Simulation summary

DFT (r2SCAN) predicts that a free-standing 2D crystal of In3GaSe3S (+1.5% equibiaxial in-plane strain) has an electron affinity of 4.55 eV. DFT (r2SCAN) predicts that a sheet of WMoSe4 (+0.8% biaxial strain in its plane) has an electron affinity of 3.98 eV. MS2 gives a free-standing 2D crystal of W2Mo2S5Se3 (+1.2% in-plane uniaxial strain perpendicular to the shortest lattice vector) (remark: doubtful) an electron affinity of 3.91 eV. DFT-LDA predicts that a free-standing 2D crystal of molybdenum sulfide (MoS2) (uniaxially strained by -1% along a shortest lattice vector) has an electron affinity of 4.52 eV. DFT (PBEsol) predicts that a free-standing 2D crystal of Sc2BiSbSe4Te2 (-1% equibiaxial in-plane strain) (remark: doubtful) has an electron affinity of 3.26 eV. RPBE predicts that a sheet of WTe2 (+1.6% uniaxial strain in its plane, at right angles to a shortest lattice vector) has an electron affinity of 3.43 eV. PBE+D4+U predicts that a free-standing 2D crystal of zinc oxide (ZnO) (+3% equibiaxial in-plane strain) has an electron affinity of 3.58 eV. LAK predicts that a free-standing 2D crystal of platinum selenide (PtSe2) (+1% in-plane uniaxial strain perpendicular to the shortest lattice vector) has an electron affinity of 4.38 eV. DFT (PBEsol) gives a free-standing 2D crystal of BiSb5Se9 (+2.4% in-plane uniaxial strain perpendicular to the shortest lattice vector, other dimensions fixed) an electron affinity of 5.15 eV. optB88-vdW gives a free-standing 2D crystal of InOCl (-1.2% equibiaxial in-plane strain) an electron affinity of 5.36 eV. DFT (PBEsol) predicts that a free-standing 2D crystal of Sn3S4Se2 (-0.75% in-plane uniaxial strain perpendicular to the shortest lattice vector) has an electron affinity of 5.24 eV. DFT (PBEsol) predicts that a free-standing 2D crystal of lead oxide (PbO) (+3% equibiaxial in-plane strain) has an electron affinity of 2.26 eV. HSE06@PBE predicts that a free-standing 2D crystal of niobium rhenium sulfide (NbReS4) has an electron affinity of 4.26 eV. hybrid DFT (HSE06) gives a sheet of GaN an electron affinity of 2.51 eV. HSEsol gives a free-standing 2D crystal of NiIBr (+4% equibiaxial in-plane strain) (remark: doubtful) an electron affinity of 3.95 eV. DFT (PBEsol) gives a free-standing 2D crystal of ZnBiSbTe4 an electron affinity of 4.42 eV. HSE06@PBE gives a free-standing 2D crystal of Sn3Se5S (+1% equibiaxial in-plane strain) (remark: doubtful) an electron affinity of 5.01 eV. DFT (r2SCAN) predicts that a free-standing 2D crystal of bismuth telluride (Bi2Te3) has an electron affinity of 4.43 eV. HSE06@PBE predicts that a free-standing 2D crystal of Sn2STe (+2% equibiaxial in-plane strain) has an electron affinity of 3.41 eV. DFT (PBE) gives a free-standing 2D crystal of GeS (+1.2% equibiaxial in-plane strain) (remark: doubtful: it relaxed to a cell whose proportions differ from the given one's by over 8%) an electron affinity of 3.30 eV. optB88-vdW predicts that a free-standing 2D crystal of Ge2PBr (+2% equibiaxial in-plane strain) has an electron affinity of 4.66 eV. PBE+D3(BJ) predicts that a free-standing 2D crystal of gallium sulfide (GaS) (+1% in-plane uniaxial strain perpendicular to the shortest lattice vector) has an electron affinity of 3.74 eV. DFT-LDA gives a sheet of PbSeO3 an electron affinity of 2.58 eV. DFT (PBE) gives a free-standing 2D crystal of tungsten molybdenum telluride (WMoTe4) an electron affinity of 3.72 eV.